Simulation summary

| crystal | space group | system | method | remark | result |
|---|---|---|---|---|---|
| orthorhombic TaZrMg₂N₄ | Imma | Imma ordering, 46% unlike pairs | r2SCAN+SOC | doubtful: it includes the strain energy of another functional's geometry | E_form -1.43 eV atom⁻¹ |
| monoclinic Ga₆ZrMg | Cm | - | PBEsol | - | E_form -0.29 eV atom⁻¹ |
| TiMo4In | F-43m | - | MS-B86bl | - | near-Fermi-level density of states (DOS, window half-width ≈ 0.2 eV) 0.853 states/eV per atom |
| monoclinic AlIn₂PAs₂ | Pm | - | r2SCAN+rVV10 | - | harmonic average of the effective mass of holes over crystal directions 0.156 m₀ |
| hexagonal FeTi₂N | P6₃/mmc | - | LDA | doubtful; without LO-TO splitting | ω_max(Γ) 609 1/cm |
| rhombohedral Cd₆BeTe₇ | R3 | - | HSE06 | - | E_form -0.56 eV atom⁻¹ |
| orthorhombic indium selenide chloride (InSeCl) | Pmmn | - | MACE-MPA-0+D3(BJ) (machine-learned potential) | - | V/N 25.5 A^3/atom |
| cubic MgAu₂Gd | Fm3̄m | using the GdAu₂Li cell parameters | PET-OMat-S (machine-learned potential) | - | Voigt–Reuss–Hill shear modulus 12.12 GPa; Young's modulus (Voigt–Reuss–Hill average) 34.67 GPa; elastic modulus C11 101.0 GPa; elastic modulus C12 73.37 GPa; elastic modulus C44 11.12 GPa; Hill-averaged Poisson ratio 0.430 |